| crystal | system | theory | remark | log10 rate constant (cm3 molecule-1 s-1, 100 °C, high-P limit) | log10 rate constant (cm3 molecule-1 s-1, 200 °C, high-P limit) | log10 rate constant (cm3 molecule-1 s-1, 300 °C, high-P limit) | log10 rate constant (cm3 molecule-1 s-1, 400 °C, high-P limit) |
|---|---|---|---|---|---|---|---|
| gas-phase abstraction Cu(P(CH3)3)(acac) + H → Cu(P(CH2)(CH3)2)(acac) + H2 | acac: acetylacetonate | transition-state theory with Eckart tunneling on ωB97M-V//ωB97X-D3(BJ) | not checked against measurements | -15.3 | -14.4 | -13.7 | -13.2 |
| gas-phase proton-transfer reaction SiHCl₂F + HF → SiCl₂F₂ + H₂ | - | transition-state theory with Eckart tunneling on CCSD(T)//ωB97X-D3(BJ) | the same calculation in ωB97M-V missed its lab check on rates | -33.7 | -29.4 | -26.6 | -24.6 |
| abstraction ScBr₃(g) + GeH₃(g) → ScBr₂(g) + GeH₃Br(g) | - | transition-state theory with Eckart tunneling on CCSD(T)//ωB97X-D3(BJ) | not checked against measurements; in ωB97M-V at 300 °C it's limited by the products' separation, so only an upper bound; a lower saddle may exist; overstated, as the saddle lies below the reactants; its basis overbinds saddles with such heavy atoms, so the barrier is probably too low | -23.1 | -20.2 | -18.3 | -17.0 |
| the gas-phase protolysis MoCp2Cl2 + CH3OH → Mo(CH3O)Cp2Cl + HCl | - | transition-state theory with Eckart tunneling on PBE0-D3(BJ)//ωB97X-D3(BJ) | the same calculation in ωB97M-V missed its lab check on rates | -28.7 | -25.8 | -23.9 | -22.5 |
| gas-phase ligand exchange Ru(acac)2(CO)2 + SiH(CH3)3 → RuH(acac)(CO)2 + Si(CH3)3(OC(CH3)(CHC(CH3)(O))) | acac: acetylacetonate | transition-state theory with Eckart tunneling on ωB97M-V//ωB97X-D3(BJ) | not checked against measurements; part of the path wasn't followed, so the barrier may be higher | -26.2 | -24.0 | -22.5 | -21.4 |
| the gas-phase protolysis WH2(CH3)4 + H2 → WH3(CH3)3 + CH4 | - | transition-state theory with Eckart tunneling on PBE0-D3(BJ)//ωB97X-D3(BJ) | the same calculation in ωB97M-V missed its lab check on rates | -19.2 | -17.9 | -16.9 | -16.3 |
| the gas-phase ligand exchange SiH3N(CH3)2 + Ga(CH3)3 → SiH2(CH3)(N(CH3)2) + GaH(CH3)2 | - | transition-state theory with Eckart tunneling on r2SCAN-D4//ωB97X-D3(BJ) | not checked against measurements | -25.2 | -23.2 | -21.9 | -21.0 |
| protonolysis channel of the gas-phase WBr₅ + CH₃CH(CH₃)OH reaction leading to W(CH₃CH(CH₃)O)Br₄ + HBr | - | transition-state theory with Eckart tunneling on PW6B95-D3(BJ)//ωB97X-D3(BJ) | the same calculation in ωB97M-V missed its lab check on rates; overstated, as the saddle lies below the reactants; strong spin-orbit coupling is left out | -14.8 | -15.1 | -15.2 | -15.3 |
| the gas-phase ligand exchange SiH(CH3)2(N(CH3)2) + Al(CH3)3 → Si(CH3)3(N(CH3)2) + AlH(CH3)2 | - | transition-state theory with Eckart tunneling on r2SCAN-D4//ωB97X-D3(BJ) | not checked against measurements | -26.7 | -24.7 | -23.3 | -22.3 |
| the gas-phase protolysis TaBr5 + HN(CH3)2 → Ta(N(CH3)2)Br4 + HBr | - | transition-state theory with Eckart tunneling on ωB97M-V//ωB97X-D3(BJ) | this method missed its lab check on rates; part of the path wasn't followed, so the barrier may be higher | -20.0 | -19.0 | -18.4 | -17.9 |
| the gas-phase silylation CoCl2 + SiHCl3 → Co(SiCl3)Cl + HCl | - | transition-state theory with Eckart tunneling on PBE0-D3(BJ)//ωB97X-D3(BJ) | not checked against measurements | -28.4 | -25.1 | -23.0 | -21.5 |
| the gas-phase ligand exchange AlF3 + SiCl(CH3)3 → AlClF2 + SiF(CH3)3 | - | transition-state theory with Eckart tunneling on PW6B95-D3(BJ)//ωB97X-D3(BJ) | not checked against measurements; overstated, as the saddle lies below the reactants | -11.1 | -11.8 | -12.2 | -12.5 |
| the gas-phase insertion GeCl4 + GeH2 → GeH2ClGeCl3 | - | transition-state theory with Eckart tunneling on PBE0-D3(BJ)//ωB97X-D3(BJ) | the same calculation in ωB97M-V missed its lab check on rates; overstated, as the saddle lies below the reactants; may be far slower at low pressure | -11.2 | -11.7 | -12.0 | -12.2 |
| the gas-phase oxidative addition Ru(cod)(CO)2 + CH3CH2I → Ru(C2H5)(cod)I(CO)2 | cod: 1,5-cyclooctadiene | transition-state theory with Eckart tunneling on PW6B95-D3(BJ)//ωB97X-D3(BJ) | the same calculation in ωB97M-V missed its lab check on rates; may be far slower at low pressure; backside and radical paths weren't searched | -24.6 | -22.9 | -21.7 | -20.8 |
| gas-phase protolysis Ru(C2H5)Cp(CO)2 + PH3 → Ru(PH2)Cp(CO)2 + C2H6 | - | transition-state theory with Eckart tunneling on ωB97M-V//ωB97X-D3(BJ) | this method missed its lab check on rates; part of the path wasn't followed, so the barrier may be higher | -41.4 | -35.5 | -31.6 | -28.8 |
| protonolysis channel of the gas-phase SnCl₄ + (CH₃)₂NNH₂ reaction leading to Sn(CH₃N(CH₃)NH)Cl₃ + HCl | - | transition-state theory with Eckart tunneling on CCSD(T)//ωB97X-D3(BJ) | the same calculation in ωB97M-V missed its lab check on rates; its basis overbinds saddles with such heavy atoms, so the barrier is probably too low | -21.4 | -20.0 | -19.0 | -18.4 |